DFT results

We ran TASK on the S-decorated V_O near the interface between amorphous Al2O3 and the (-201) face of β-Ga2O3 (at a depth of 1.1 Å in amorphous Al2O3 from interface 1) (remark: one site in one model; the glass itself may hold the carrier; the passivant doesn't stay bonded at the defect; includes a wider rearrangement of the stack; the same calculation in HSE06 missed its lab check) and found that its transition level above valence band of β-Ga2O3 (+4/+2) is 0.79 eV.